Simulation summary

When a slab model of the (010) surface of dicalcium manganate (around 14 Å in thickness, indices relative to the ordered structure's axes) is calculated with DFT-LDA, the highest spin magnetic moment among all atomic sites is 2.997 μ_B.

We ran DFT-LDA on monoclinic La-Pd-Pt-Ga compound La$_{2}$Pd$_{4}$Pt$_{2}$Ga (C2/m, #12) and found that its DOS near E$_{F}$ (about ±0.4 eV) is 0.365 states/eV per atom.

We ran hybrid DFT (HSE06) on Bi substituting for Cu in Cu2HgSiSe4 (Pmn21) (1 in 8) and found that its substitution energy is 2.56 eV.

We ran r²SCAN+D3(BJ) on the (10-10) surface of LaRhIn (P-62m) (6.5 Å film) and found that its calculated bandgap is 0.00 eV.

When orthorhombic In$_{4}$GeS$_{3}$ (Pmmn, #59) is calculated with SevenNet-l3i5 (machine-learned potential) (remark: doubtful: it relaxed to a cell whose proportions differ from the given one's by over 8%; without LO-TO splitting), the highest optical phonon frequency at Γ is 240 cm^-1.

When the (110) surface of cubic Nb-Co-Cu-In compound NbCoCuIn (F-43m, #216) (4.3-Å-thick slab) is calculated with DFT (PBEsol), the work function φ is 4.48 eV.

When Au substituting for Co (site 3 of 3) in RuCoAl2 (P4mm) (1 in 12) is calculated with DFT (r2SCAN), the DOS near E$_{F}$ (about ±0.4 eV) is 0.500 states/eV per atom.

When the (100) surface of orthorhombic rubidium platinum arsenide (Rb$_{2}$PtAs$_{2}$) (Cmcm, #63) (6.6-Å-thick slab) is calculated with DFT (PBEsol), the electron affinity χ is 1.19 eV.

When a slab model of the (100) surface of Mn-Co-Ni compound MnCo$_{4}$Ni$_{4}$ (thickness: approx. 11 Å, indexing: ordered cell, substitution: Pd for outermost Ni) is calculated with DFT (PBEsol), the calculated bandgap is 0.00 eV.

When Lu substituting for Mg in Mg2SiO4 (Fd-3m) (1 in 8) is calculated with DFT (r2SCAN) (remark: doubtful: differences from other cells or methods may come from unequal k-meshes, smearings or other settings), the highest spin magnetic moment among all atomic sites is 0.142 μ_B.

We ran DFT (PBEsol) on a neutral W-on-Ta antisite defect ($\mathrm{W_{Ta}}$) in tetragonal Ta-W-Mo compound TaW$_{2}$Mo$_{5}$ (I4/mmm, #139) (supercell of 32 atoms) and found that its DOS near E$_{F}$ (about ±0.4 eV) is 0.515 states/eV per atom.

We ran DFT-LDA on rhombohedral Ba$_{2}$Pd$_{6}$SiAs (R-3m, #166) and found that its DOS near E$_{F}$ (about ±0.2 eV) is 0.410 states/eV per atom.

We ran BEEF-vdW on orthorhombic indium gallium aluminum arsenide (In$_{3}$GaAl$_{3}$As$_{7}$) (Imm2, #44) and found that its calculated widest band gap in the vicinity of the Fermi level is 0.631 eV and its calculated ε(lowest unoccupied) − ε(highest occupied) is 0.631 eV.

When a sheet of Bi2Te3 (R3m) (1 layer) is calculated with rVV10, the cleavage energy is 0.41 J/m2.

We ran PBEsol+DMFT on cubic scandium manganese sulfide (ScMn$_{3}$S$_{4}$) (Pm-3m, #221) (remark: not the ground state) and found that its max. long-lived d moment (PM state) is 4.332 μ_B and its max. d-shell μ$_{inst}$ is 4.387 μ_B.

We ran rSCAN on the (100) surface of orthorhombic tin platinum oxide (SnPtO$_{4}$) (Cmmm, #65) (13.1-Å-thick slab) and found that its electron affinity χ is 7.04 eV.

When Sn replacing Ta ($\mathrm{Sn_{Ta}}$) in L12 TaRh$_{3}$ (on 1 of 8 sublattice sites) is calculated with DFT (r2SCAN), the DOS near E$_{F}$ (about ±0.4 eV) is 0.602 states/eV per atom.

We ran TASK on Br replacing S ($\mathrm{Br_{S}}$) (site 2 of 4) in monoclinic ZrSn$_{3}$S$_{6}$Te$_{2}$ (Cm, #8) (on 1 of 12 sublattice sites) and found that its DOS near E$_{F}$ (about ±0.4 eV) is 0.210 states/eV per atom.

We ran r²SCAN+rVV10 on a 2D sheet of tetragonal TlCdF$_{2}$Br (P4mm, #99) (1L nanosheet) and found that its calculated bandgap is 1.02 eV.

When a neutral Zr-on-Mg antisite defect ($\mathrm{Zr_{Mg}}$) in cubic Mg-Zr-Pd-Zn compound MgZrPdZn (F-43m, #216) (32-atom supercell, referenced to the pure elements) is calculated with DFT (r2SCAN), the defect formation energy is 0.61 eV.

When the (010) surface of orthorhombic Ti-Ta-Nb-Mo compound TiTaNbMo$_{6}$ (Fmm2, #42) (13.3-Å-thick slab) is calculated with hybrid DFT (HSE06), the calculated bandgap is 0.00 eV.

When Sb substituting for Si (8-fold site) in Ru5Si3 (Pbam) (1 in 12) is calculated with HISS, the DOS near E$_{F}$ (about ±0.4 eV) is 0.353 states/eV per atom.

We ran hybrid DFT (HSE06) on the (11-20) surface of RbZnP (P63/mmc) (10.1 Å film) and found that its average nearest-neighbour interatomic distance is 2.644 Å, its extent of the slab's atomic coordinates along the surface normal is 9.199 Å and its separation of the closest pair of atoms is 2.204 Å.

When monoclinic Fe-Co compound Fe$_{5}$Co (P2/m, #10) is calculated with TM, the magnetic moment is 2.36 μB/atom.